Calculated properties

crystal; space group; case; method; result; experimental value
B-Nb2O5; C2/c; -; HSE06; calculated E_g^dir 4.139 eV; Nb2O5 (orthorhombic, Pbam): band gap = 3.5 eV
Sn2SSe3; P3m1; -2.25% biaxial strain in the (0001) plane; PBE+D3(BJ); average volume per atom 24.2 A^3/atom; -